Task: estimate the optB88-vdW//rev-vdW-DF2 result for the reaction Hf(N(CH3)2)(Cp)* → Hf(N(CH3)2)* + (Cp)* on Hf/N-terminated HfN(100) (remark: this method puts whole depositions too far uphill).
Answer: reaction energy with each species adsorbed separately 1.26 eV

Task: estimate the HSE06 ΔSCF on r²SCAN+rVV10 geometries result for a surface O atom (bonded to 2 Zr, and to W of the adsorbate; 0.2 Å above the adsorbate-free surface's top heavy atom) beside reacted WCl6 (split into Cl5W (on O and Zr) and Cl (on Zr)) on ZrO2(-111) (monoclinic, clean surface) (coverage = 0.75/nm2) (remark: its lab check passed, but had no case like this; other products may be lower; less sure, as electrons probably drifted into a level that the hole pulls down).
Answer: O 1s core-level binding energy (CLBE, from the surface's pre-adsorption vacuum level, aligned to one measured peak) 537.05 eV and oxygen 1s core-electron binding energy shift (ΔCEBE) from the same level in the substrate 1.88 eV

Q: What does DD-r²SCAN give for the (Lu(Hf) + Cu(i)) complex in m-hafnium dioxide (most favourable atomic arrangement for each defect charge) (remark: not checked against measurements)?
A: The lowest eigenvalue of the elastic dipole tensor in charge state 0 (positive for lattice expansion) is 10.4 eV, the intermediate eigenvalue of the elastic dipole tensor in charge state 0 (positive for lattice expansion) is 15.0 eV and the largest principal value of the elastic dipole tensor in charge state 0 (positive for lattice expansion) is 18.5 eV.

Task: estimate the HISS result for Y(Ti) in rutile (titania) (N↑ − N↓ equivalent to 1 μB at q = 0 and 0 μB at q = -1) (remark: depends on the cell's size; the host also self-traps holes; from an extrapolated curve; such barriers missed their lab check, and real ones can be far lower).
Answer: hole capture barrier E_b (classical, CCD, initial charge state q = -1) 0.09 eV and Marcus barrier for valence-band hole capture by the -1 charge state 0.09 eV

Q: What does HSE06-D3(BJ)//r²SCAN+rVV10 with a ωB97M-V cluster correction give for the etch step (*Ge)(*GeH)2Ge(OH) + H2O(g) + H2O(g) → (*Ge)(*GeH)Ge(OH)2 + *GeH2 + H2O(g) (H2O breaking the Ge-Ge chain bond, with a second H2O as the proton's relay) on hydrogen-terminated germanium (110) with one Ge-H bond per top-layer atom (A_cell = 1.36 nm²) (remark: r2SCAN+rVV10 missed its lab check on barriers; a lower path may exist)?
A: The E_act (adsorbed reactants → TS) is 2.58 eV, the transition state energy E_TS referenced to the free reactants is 1.79 eV and the reverse barrier height measured from the adsorbed product state is 1.19 eV.

Task: estimate the HSE06 at r²SCAN's lattice result for Si on La's site next to a vacancy of O in hexagonal La2O3 (P-3m1) (charge +2, at a 6-fold site of O, C1 but nearly Cs symmetry, local vibrational mode: the highest of 4) (remark: its lab check passed, but had no case like this).
Answer: harmonic vibrational frequency 870 1/cm

Task: estimate the DFT (r2SCAN) result for Al on Sc's site next to Al on Sc's site in cubic Sc2O3 (Ia-3) (charge +1, C1 symmetry, atom: the defect's Al with the longer distance to its nearest O, with 6 O as neighbours).
Answer: on-site force constant along the stiffest axis (all other atoms fixed) 17.6 eV/Å², middle eigenvalue of the on-site force-constant matrix with all other atoms held fixed 13.0 eV/Å² and self-force constant along the softest principal axis with the rest of the lattice frozen 9.92 eV/Å²

Q: What does hybrid DFT (HSE06) give for WS2 (2H, freestanding monolayer, 2% biaxial tension) with Ta in place of one W atom?
A: The most stable charge state for E_F at midgap is -1 e, the maximum stable defect charge q_max is 0.00 e and the smallest stable q (signed) is -1 e.

Task: estimate the optB86b-vdW on r²SCAN geometries result for vacancy-mediated Rh diffusion in hafnium diboride (P6/mmm) (Hf sublattice, paired with V_Hf, rich limits at the elemental references or the onset of spontaneous vacancy formation, other compounds not considered) (remark: the same calculation in r2SCAN missed its lab check; may not be converged with the cell's size; diffusion in real samples may be far faster).
Answer: E_a for diffusion, equilibrium c_v, Hf-rich 9.23 eV and E_a for diffusion, equilibrium c_v, B-rich 6.10 eV

Q: What does PBE0-D3(BJ) on r²SCAN+rVV10 geometries give for the reaction Si-O + HBr → Si-Br + H-O of one molecule with one Si-O bond in Si36O75H6 model of amorphous SiO2 with a 1:6 OH-to-Si ratio (a single typical 1.61 Å bond between the attacked Si (bound to 4 O) and the leaving O (bound to 2 Si, bond angle 170°)) (remark: the glass is a bond-switching model)?
A: The theoretical zone-centre energy gap of the cell prior to the molecule's arrival is 8.26 eV and the theoretical band gap E_g of the simulation cell (Γ point, pre-reactive complex) is 7.29 eV.

Task: estimate the r²SCAN ΔSCF result for amorphous Ga-Zn-O with Ga:Zn = 1:5 (quenched sample no. 3, free of defects) (remark: such values missed their lab check; a learned potential made the glass).
Answer: Δ[E_B(O 1s) − E_B(Ga 2p)] (mean binding energies, relative to crystalline β-Ga2O3) -0.20 eV and shift in mean XPS binding energy difference (O 1s − Zn 2p), referenced to crystalline ZnO -0.30 eV

Task: estimate the DD-PBE0 on HSE06 geometries result for the (N(As) + Se(As)) complex in zinc blende gallium(III) arsenide (F-43m) (charge 0, spin 1/2, about Cs symmetry, nucleus: Ga with 4 As at 2.45 to 2.47 Å, 7.61 Å from the atom with the most spin, mean of 2 alike) (remark: this charge is never the stable one; the cell is far too small for this state; rough, as it's sensitive to the k-mesh; the isotropic part lacks core polarization).
Answer: Fermi contact term for ⁶⁹Ga 150 MHz and ⁶⁹Ga anisotropic hyperfine parameter b (A∥ = a + 2b) 2.02 MHz

Task: estimate the r²SCAN+rVV10 result for a pair of neighbouring O_Te substitutional defects in the same plane of a free-standing 2H-MoTe2 monolayer (remark: not checked against measurements).
Answer: binding energy E_b (neutral pair from neutral constituents, > 0 is attractive) -0.15 eV

Q: What does rev-vdW-DF2//r²SCAN+rVV10 give for the etch step (*Ge)(*Si)(*SiH)Ge(OH) + H2O(g) + H2O(g) → (*Ge)(*SiH)Ge(OH)2 + *SiH + H2O(g) (H2O breaking the Ge-Si back bond, with a second H2O as the proton's relay) on (100) surface of Si0.5Ge0.5 in the 2×1 reconstruction with one H at each end of every dimer (initial d(Ge–O) = 1.81 Å, d(Ge–Si) = 2.40 and 2.48 Å, d(Ge–Ge) = 2.45 Å at the reacting Ge, cleaved bond 2.40 Å, cell area 1.22 nm²) (remark: r2SCAN+rVV10 missed its lab check on barriers; one random arrangement of the alloy)?
A: The E_act (adsorbed reactants → TS) is 1.90 eV, the transition state energy E_TS referenced to the free reactants is 0.99 eV and the reverse barrier height measured from the adsorbed product state is 1.15 eV.

Q: What does DFT (r2SCAN) give for interstitially incorporated V in amorphous Ti47N33O20 (starting positions at the largest voids, after relaxation, mean over sites) (remark: a learned potential made the glass)?
A: The net atomic charge of V at its resting site from Bader analysis is 1.34 e, the volume of the Bader basin of V at its resting site is 10.0 Å3, the magnetic moment of V at rest is 1.40 μB and the nearest-neighbor distance of V in the relaxed structure is 1.95 Å.

Task: estimate the LAK on r²SCAN geometries result for an O atom (bonded to 4 In; 2.99 Å from the defect) at an O vacancy with one H 3.5 Å away (charge -1; as H on metal; the missing O was bonded to 2 In and 1 Ga; the metals nearest to the vacant site are In at 1.7 Å, In at 1.8 Å, In at 2.1 Å, In at 3.0 Å and In at 3.6 Å) in amorphous mixed oxide of indium, gallium and zinc in the atomic proportions 4:1:1 (remark: such values missed their lab check; a learned potential made the glass; it may ionize in a larger cell; metals trap two of the electrons, and in HSE06 such forms are almost never as stable as charge +1).
Answer: NQCC C_Q for ¹⁷O 1.95 MHz

Q: What does r²SCAN molecular dynamics give for the recoil ejection of AlF2 from the surface of a-Al2O3 with OH (reconstructed) + 1.8 HF nm⁻² (18.77 eV recoil of AlF2 as a whole along the outward surface normal, 2 Al-O bonds to the surface, Al 1.68 Å below the highest atom, 1.11 nm² cell, 0 K, single trajectory, departing fragment = kicked atoms plus any ligands still attached, minus any atoms that broke away) (remark: may be off, as the trajectory didn't conserve energy well; a learned potential made the glass)?
A: The E_kin,n of the outgoing fragment at 62.96 fs is 4.99 eV, the E_kin,n of the outgoing fragment at 76.46 fs is 3.33 eV, the E_kin,n of the outgoing fragment at 94.43 fs is 1.78 eV, the E_kin,n of the outgoing fragment at 141.91 fs is 0.24 eV and the E_kin,n of the outgoing fragment at 256.81 fs is 0.18 eV.

Task: estimate the r²SCAN ΔSCF result for a Zn atom (neighbours O at 1.92, 1.95, 1.97 and 2.13 Å; nearest metal Zn at 2.69 Å; 2.83 Å from the defect) at interstitial H (charge +1; as a hydroxyl; nearest metals In at 2.7 Å, In at 2.8 Å, Zn at 2.8 Å, In at 2.9 Å and In at 3.1 Å) in amorphous In-Zn-O with In:Zn = 2:1 (remark: not checked against measurements; a learned potential made the glass; without the cell's charged background, about 0.2 eV higher per unit of positive charge).
Answer: Zn 2p core-level binding energy shift relative to the Zn average in the defect-free film 0.43 eV

Task: estimate the HSE06 on r²SCAN geometries result for an O atom (bonded to 2 Ga and 1 Zn at 1.85 to 2.04 Å) in amorphous Ga-Zn oxide (Ga:Zn = 1:2) (defect-free, quenched sample 4) (remark: such values missed their lab check; a learned potential made the glass).
Answer: NQCC C_Q for ¹⁷O 5.12 MHz

Task: estimate the r²SCAN+rVV10//rev-vdW-DF2 result for SiH3Cl adsorbed on Si-terminated TaSi2(10-12) precovered with 6.5 I per nm² (1.53 nm² cell) (remark: a rough estimate, and no saddle; the path's top lies elsewhere).
Answer: E_pen through the adlayer (relative to the gas phase) 1.23 eV

Task: estimate the DFT (r2SCAN) result for the (Se(S) + H(i)) complex in 2H-molybdenum(IV) sulfide (P63/mmc) (2H polytype, at the measured lattice, charge 0, C1 symmetry, local vibrational mode: the 2nd highest of 3, a bend or wag of H across its bond to S).
Answer: KE(defect H)/KE(mode) 0.94, squared amplitude of the normalised mass-weighted eigenvector on one S atom at a distance of 1.40 Å from the defect H 0.04 and tilt of the defect H atom's oscillation direction away from the c-axis 44 deg

Task: estimate the DFT (r2SCAN) result for the (Hf(Al) + V(N)) complex in w-aluminum nitride (in the q = -2 charge state) (remark: the vacancy's electrons may be shared out unevenly).
Answer: N Bader charge (mean of 2 atoms, 3.3 Å from defect centre) -2.42 e, N Bader charge (mean of 2 atoms, 3.4 Å from defect centre) -2.43 e, N Bader charge (mean of 2 atoms, 3.6 Å from defect centre) -2.42 e and N Bader charge (mean of 2 atoms, 3.8 Å from defect centre) -2.40 e

Q: What does RPBE//rev-vdW-DF2 give for *AlH(CH3)2 decomposition to *AlH(CH3) + *CH3 over the Al-terminated (110) facet of Al3Ti already covered by 8.6 Br adatoms per nm² (slab cell with a surface area of 1.4 nm²) (remark: the layer has a lower arrangement that the search missed; the barrier may be far too high, as the path may not begin at the reactant's lowest pose; the surface itself rearranges; counts from the reactant's rearranged layer; may include a further rebuilding of the surface; only an estimate, as no saddle converged; it binds differently on the clean surface; the clean surface's value is doubtful)?
A: The change in transition-state energy from the clean surface, with both energies relative to the gas is 2.57 eV.

Q: What does hybrid DFT (HSE06) give for the (Sc(Ga) + N(i)) complex in wurtzite gallium(III) nitride (P63mc) (charge 0, spin 1/2, about C1 symmetry, nucleus: Sc with 5 N at 2.01 to 2.16 Å, part of the defect, 2.01 Å from the atom with the most spin) (remark: transition-metal guests' couplings missed their lab check)?
A: The ⁴⁵Sc hyperfine tensor eigenvalue closest to zero is -5.91 MHz, the intermediate-magnitude principal value of the ⁴⁵Sc hyperfine tensor is -12.7 MHz, the largest-magnitude principal ⁴⁵Sc HFCC is -15.9 MHz and the ⁴⁵Sc hyperfine A_iso (core-polarization term) is 1.43 MHz.